DFT results

Formula  Case  Functional  Remark  Solute segregation energy, referenced to an interstitial site in bulk Mo (negative values favour segregation) [eV]
O at the coincidence interface of Mo(110) with β-Si3N4(0001)  most stable interstitial site, one solute atom per 1.05 nm², matched at 15:2 surface cells, rotated by 19.5°, Si3N4 strained by 3.6% and 1.5%  r2SCAN  not checked against measurements; an idealized interface, with no sites tried inside the Si3N4  -3.07